Simulation summary

formula, space group, system, functional, longest distance from Pt to its first shell of neighbours [Å], mean transverse strain [%]
LaYPt₄Si₄, No. 65, "ε_[100] = +0.5%, uniaxial", r2SCAN, 2.738, -0.212
Pt2Ni2GeSi3, Pm, -1% uniaxial strain along [100], PBEsol, 2.862, 0.360
PtNiGe, No. 6, "ε_[001] = -2%, uniaxial", PBEsol, 2.904, 0.901
Pt₅PdGe₂Si, No. 38, "ε_[010] = -1.5%, uniaxial", r2SCAN, 2.948, 0.668